We ran r2SCAN ΔSCF on the carbon–copper complex (C(O)–Cu(i)) in α-Al2O3 (charge -1, atom: C with 4 Al at 1.86 to 1.95 Å and 1 Cu at 1.89 Å, part of the defect) (remark: such values missed their lab check; less sure, as charge may have moved towards the hole) and found that its C 1s core-level binding energy shift relative to substitutional C on the Al site in charge state +1 is -12.85 eV and its final-state component of the C 1s CLS (vs. C_Al with q = +1) is -0.75 eV. When a C atom (bonded to 2 H and 2 C; the lower in binding energy of 2 such) of gaseous butanethiol (BuSH) (isolated, in vacuum) is calculated with all-electron r2SCAN ΔSCF on r2SCAN+rVV10 geometries, the ΔBE(C 1s) vs. gas-phase CH4 (reference C bonded to 4 H) is -0.20 eV. When a C atom (bonded to 3 H and N; C-N 1.47 Å; one of 2 alike) of intact adsorbed Sn(NMe2)4 on bare GaAs(110) (coverage 0.74 per nm²) is calculated with HSE06 ΔSCF on r2SCAN+rVV10 geometries (remark: not checked against measurements; partly dissociated, with a bond stretched by over 18%), the C 1s core-level shift (CLS) referenced to C with 3 H and one N as bonded neighbors in the isolated Sn(NMe2)4 molecule is -0.90 eV. When a C atom (bonded to 3 C, and to Rh of the surface) of intact adsorbed Pt(MeCp)Me3 on clean Rh(111) surface (surface concentration Γ = 1.01 nm⁻²) is calculated with RPBE ΔSCF on r2SCAN+rVV10 geometries (remark: not checked against measurements; partly dissociated, with a bond stretched by over 18%), the core-level C 1s binding-energy shift (relative to C bonded to 3 C and Pt in gaseous Pt(MeCp)Me3, after adding the adsorbate-free surface's work function) is -1.82 eV. We ran r2SCAN ΔSCF on r2SCAN+rVV10 geometries on a C atom (bonded to 2 H, C and Zn) of intact adsorbed ZnEt2 on hydroxylated m-ZrO2(-111) slab with 4.5 bridge-bonded OH per nm² of surface (surface concentration Γ = 0.75 nm⁻²) (remark: not checked against measurements; a bond of the surface opens) and found that its C 1s BE shift from C bonded to 2 H, C and Zn in gaseous ZnEt2 is -1.49 eV, its initial-state C 1s CLS relative to C bonded to 2 H, C and Zn in gas-phase DEZn is -0.20 eV and its final-state (screening) part of the C 1s shift (relative to C bonded to 2 H, C and Zn in gaseous ZnEt2) is -1.29 eV. We ran r2SCAN ΔSCF on r2SCAN+rVV10 geometries on a C atom (bonded to H and 2 C) of intact adsorbed Ru(EtCp)2 on NiSi(010) (clean surface, Pnma indexing, b = shortest axis) (surface concentration Γ = 0.44 nm⁻²) (remark: not checked against measurements; the thin slab distorts; the surface is metastable, as it has a lower form; partly dissociated, with a bond stretched by over 18%) and found that its ΔE_B(C 1s) after adding the work function Φ of the adsorbate-free surface, relative to C bound to H, 2 C and Ru in gaseous (EtCp)2Ru (1.43, 1.43 and 2.18 Å from its non-H neighbors) is -1.05 eV, its initial-state part of the C 1s shift (relative to C bonded to H, 2 C and Ru in gaseous Ru(EtCp)2, 1.43, 1.43 and 2.18 Å from its heavy neighbours, after adding the adsorbate-free surface's work function) is 0.77 eV and its final-state (screening) part of the C 1s shift (relative to C bonded to H, 2 C and Ru in gaseous Ru(EtCp)2, 1.43, 1.43 and 2.18 Å from its heavy neighbours, after adding the adsorbate-free surface's work function) is -1.82 eV. When a C atom (in C5HF6O2; bonded to O and 2 C, and to O of the surface) of reacted hexafluoroacetylacetone (enol) (split into C5HF6O2 (on Hf and O) and H (on O)) on bare m-HfO2(001) surface (surface concentration Γ = 0.95 nm⁻²) is calculated with HSE06 ΔSCF on r2SCAN+rVV10 geometries (remark: not checked against measurements; the surface is metastable, as it has a lower form; other products may be lower), the BE(C 1s) minus that of C bonded to O and 2 C in H(hfac) gas with non-H neighbors at 1.23, 1.43 and 1.54 Å is -0.66 eV. We ran PBEsol ΔSCF on r2SCAN geometries on an interstitial iridium atom in 4H-SiC (4H polytype, charge +3, atom: C with 4 Si at 1.92 to 2.02 Å and 1 Ir at 2.21 Å, 2.2 Å from the defect) (remark: such values missed their lab check) and found that its C 1s BE shift referenced to the same crystallographic site in the pristine host is 2.13 eV and its C 1s core-level shift with respect to the site-averaged pristine bulk value is 2.15 eV. When a C atom (bonded to H, 2 C and Mg, and to Mo of the surface; one of 2 alike) of intact adsorbed MgCp2 on clean Mo(110) surface (surface concentration Γ = 0.89 nm⁻²) is calculated with RPBE ΔSCF on r2SCAN+rVV10 geometries (remark: not checked against measurements; partly dissociated, with a bond stretched by over 18%), the core-level C 1s binding-energy shift (relative to C bonded to H, 2 C and Mg in gaseous MgCp2, after adding the adsorbate-free surface's work function) is -1.16 eV. We ran HSE06 ΔSCF on r2SCAN+rVV10 geometries on a C atom (bonded to 3 H and N; one of 6 alike) of intact adsorbed ZrCp(NMe2)3 on amorphous Si3N4 (NH2: 4.3 nm⁻², NH: 4.3 nm⁻²) (surface concentration Γ = 0.86 nm⁻²) (remark: not checked against measurements; one small patch, and a learned potential made the glass; the surface is metastable, as it has a lower form; partly dissociated, with a bond stretched by over 18%; a bond of the surface opens) and found that its C 1s CLS w.r.t. C coordinated to 3 H and 1 N in the free CpZr(NMe2)3 molecule is -0.56 eV. When a C atom (in a molecule with no bond to the surface; bonded to 2 H, O and C; one of 3 alike) of intact adsorbed (3-aminopropyl)triethoxysilane on α-cristobalite SiO2(101) with 4.9 Q³ silanols/nm² (surface concentration Γ = 0.61 nm⁻²) is calculated with r2SCAN ΔSCF on r2SCAN+rVV10 geometries (remark: not checked against measurements), the core-level C 1s binding-energy shift (relative to C bonded to 2 H, O and C in gaseous APTES) is 0.37 eV and the initial-state part of the C 1s shift (relative to C bonded to 2 H, O and C in gaseous APTES) is 0.73 eV. When a C atom (bonded to 3 H and Al; one of 2 alike) of intact adsorbed AlMe2(OiPr) on F-terminated Si(100)-(2×1) (one F per dimer atom) (surface concentration Γ = 0.85 nm⁻²) is calculated with HSE06 ΔSCF on r2SCAN+rVV10 geometries (remark: not checked against measurements; at best metastable, as a reacted form is lower), the C 1s photoelectron binding-energy shift ΔE_b, taking C bonded to 3 H and Al in gaseous Me2Al(O-i-Pr) as zero is 0.11 eV. We ran r2SCAN ΔSCF on r2SCAN+rVV10 geometries on a C atom (in C9H17HfN2; bonded to H, 2 C and Hf; one of 5 alike) of reacted HfCp(NMe2)3 (split into C9H17HfN2 (on Al and N) and C2H6N (on Al)) on clean AlN(10-10) (surface concentration Γ = 0.59 nm⁻²) (remark: not checked against measurements; other products may be lower) and found that its C 1s BE shift from gas-phase CpHf(NMe2)3 (reference atom: C bonded to H, 2 C and Hf) is 0.15 eV, its initial-state part of the C 1s shift (relative to C bonded to H, 2 C and Hf in gaseous HfCp(NMe2)3) is 1.19 eV and its C 1s CLS, final-state (screening) term, relative to C bonded to H, 2 C and Hf in gaseous HfCp(NMe2)3 is -1.04 eV. We ran r2SCAN ΔSCF on HSE06 geometries on a C atom (bonded to 1 H at 1.09 Å and 3 Si at 1.86 to 1.87 Å; bonded to the added H; 3.9 Å into the 4H-SiC from the interface at the Si face (0001) of 4H-SiC) at a Si vacancy with added 3 H (charge -1; 3.4 Å into the 4H-SiC from the interface at the Si face (0001) of 4H-SiC) in a stack of 4H-SiC with SiO2 films on its polar faces (remark: atoms' shifts narrowly missed their lab check; one small model of the interface) and found that its C 1s binding energy shift with respect to the average in the interior of defect-free 4H-SiC is -0.45 eV. We ran r2SCAN ΔSCF on r2SCAN+rVV10 geometries on a C atom (in C6H14N; bonded to H, N and 2 C; C-N 1.51 Å, C-C 1.53 Å) of the adsorbed product of the step SiH3(NiPr2) → SiH3* + NiPr2* on W(110), with half a layer of O in threefold hollows (2×1) (coverage 0.88 per nm²) (remark: not checked against measurements; the product may have lower forms) and found that its core-level C 1s binding-energy shift (relative to C bonded to H, N and 2 C in gaseous SiH3(NiPr2), after adding the adsorbate-free surface's work function) is -1.33 eV, its initial-state part of the C 1s shift (relative to C bonded to H, N and 2 C in gaseous SiH3(NiPr2), after adding the adsorbate-free surface's work function) is 0.94 eV and its final-state (screening) part of the C 1s shift (relative to C bonded to H, N and 2 C in gaseous SiH3(NiPr2), after adding the adsorbate-free surface's work function) is -2.27 eV. When a C atom (bonded to 3 H and N; one of 8 alike) of intact adsorbed Ti(NMe2)4 on clean CoSi2(111) surface with Si–Co–Si trilayer termination (surface concentration Γ = 0.91 nm⁻²) is calculated with RPBE ΔSCF on r2SCAN+rVV10 geometries (remark: not checked against measurements), the core-level C 1s binding-energy shift (relative to C bonded to 3 H and N in gaseous Ti(NMe2)4, a mean over 8 such atoms, after adding the adsorbate-free surface's work function) is -0.31 eV. When a C atom (bonded to 3 H and Si; one of 6 alike) of intact adsorbed SiMe3(NHSiMe3) on bare Ge(100), with buckled dimers (p(2×2)) (coverage 0.78 per nm²) is calculated with r2SCAN ΔSCF on r2SCAN+rVV10 geometries (remark: not checked against measurements), the core-level C 1s binding-energy shift (relative to C bonded to 3 H and Si in gaseous SiMe3(NHSiMe3)) is -0.13 eV, the initial-state part of the C 1s shift (relative to C bonded to 3 H and Si in gaseous SiMe3(NHSiMe3)) is 1.30 eV and the final-state (screening) part of the C 1s shift (relative to C bonded to 3 H and Si in gaseous SiMe3(NHSiMe3)) is -1.43 eV. When a C atom (bonded to O, and to Si of the surface) of intact adsorbed CO on Si0.5Ge0.5(100)-p(2×2) (clean, asymmetric-dimer model) (surface concentration Γ = 0.82 nm⁻²) is calculated with HSE06 ΔSCF on r2SCAN+rVV10 geometries (remark: not checked against measurements; one random arrangement of the alloy; less sure, as electrons probably drifted into a level that the hole pulls down), the C 1s binding energy shift relative to C bonded to O in gas-phase CO is -4.46 eV. We ran PBEsol ΔSCF on r2SCAN+rVV10 geometries on a C atom (bonded to 4 C) of intact adsorbed dicobalt hexacarbonyl tert-butylacetylene on bare Cu(111) (coverage 0.67 per nm²) (remark: not checked against measurements; partly dissociated, with a bond stretched by over 18%) and found that its core-level C 1s binding-energy shift (relative to C bonded to 4 C in gaseous CCTBA, after adding the adsorbate-free surface's work function) is -1.65 eV. When a C atom (in C4H10AlO; bonded to 3 H and Al) of the adsorbed product of the step O-H* + AlMe2(OiPr) → O-AlMe(OiPr)* + CH4 on ZnO(10-10) (wurtzite), hydroxylated, with 3.0 terminal OH/nm², 3.0 bridging OH/nm² and 3.0 H2O/nm² (surface concentration Γ = 0.75 nm⁻²) is calculated with HSE06 ΔSCF on r2SCAN+rVV10 geometries (remark: not checked against measurements; the product may have lower forms), the C 1s photoelectron binding-energy shift ΔE_b, taking C bonded to 3 H and Al in gaseous Me2Al(O-i-Pr) as zero is -1.24 eV. When a C atom (bonded to 3 H and C; one of 2 alike) of intact adsorbed Ru(EtCp)2 on clean Cu2O(111) (surface concentration Γ = 0.81 nm⁻²) is calculated with r2SCAN ΔSCF on r2SCAN+rVV10 geometries (remark: not checked against measurements; another termination may be more stable; the surface is metastable, as it has a lower form), the core-level C 1s binding-energy shift (relative to C bonded to 3 H and C in gaseous Ru(EtCp)2) is -0.32 eV, the initial-state part of the C 1s shift (relative to C bonded to 3 H and C in gaseous Ru(EtCp)2) is 1.05 eV and the final-state (screening) part of the C 1s shift (relative to C bonded to 3 H and C in gaseous Ru(EtCp)2) is -1.37 eV. We ran r2SCAN ΔSCF on r2SCAN+rVV10 geometries on a C atom (in C14H17Ru; bonded to H and C, and to 2 Ir of the surface) of reacted Ru(EtCp)2 (split into C14H17Ru (on Ir) and H (on Ir)) on clean Ir(111) surface (surface concentration Γ = 0.98 nm⁻²) (remark: not checked against measurements; other products may be lower) and found that its core-level C 1s binding-energy shift (relative to C bonded to H, 2 C and Ru in gaseous Ru(EtCp)2, the lower in binding energy of 2 such, after adding the adsorbate-free surface's work function) is -0.56 eV, its initial-state part of the C 1s shift (relative to C bonded to H, 2 C and Ru in gaseous Ru(EtCp)2, the lower in binding energy of 2 such, after adding the adsorbate-free surface's work function) is 2.30 eV and its final-state (screening) part of the C 1s shift (relative to C bonded to H, 2 C and Ru in gaseous Ru(EtCp)2, the lower in binding energy of 2 such, after adding the adsorbate-free surface's work function) is -2.86 eV. When a C atom (bonded to H and 2 C) of intact adsorbed Pt(MeCp)Me3 on (2×2)-O_hcp/Ru(0001) at θ_O = 0.25 (surface concentration Γ = 0.99 nm⁻²) is calculated with PBEsol ΔSCF on r2SCAN+rVV10 geometries (remark: not checked against measurements; partly dissociated, with a bond stretched by over 18%), the core-level C 1s binding-energy shift (relative to C bonded to H, 2 C and Pt in gaseous Pt(MeCp)Me3, 1.43, 1.43 and 2.33 Å from its heavy neighbours, after adding the adsorbate-free surface's work function) is -1.42 eV. When a C atom (in C4F4; bonded to F and 2 C; C-F 1.34 Å, C-C 1.35 to 1.48 Å) of reacted hexafluorobutadiene (split into 2 × F (on Al) and C4F4 (on Al)) on clean Al(111) surface (surface concentration Γ = 0.91 nm⁻²) is calculated with r2SCAN ΔSCF on r2SCAN+rVV10 geometries (remark: not checked against measurements; other products may be lower), the core-level C 1s binding-energy shift (relative to C bonded to 2 C and F in gaseous C4F6, after adding the adsorbate-free surface's work function) is -4.80 eV, the initial-state part of the C 1s shift (relative to C bonded to 2 C and F in gaseous C4F6, after adding the adsorbate-free surface's work function) is -1.64 eV and the final-state (screening) part of the C 1s shift (relative to C bonded to 2 C and F in gaseous C4F6, after adding the adsorbate-free surface's work function) is -3.16 eV.